Calculated properties

compound	symmetry	theory	formation energy [eV/atom]
Mg4RhPd3	No. 166	r²SCAN	-0.69
MnCu12Ga3	P4/mmm	r²SCAN	-0.07
V(PO4)(OH)	C2/c	r2SCAN+U	-2.24
Ba3CoPu2O9	No. 164	r2SCAN+U	-2.99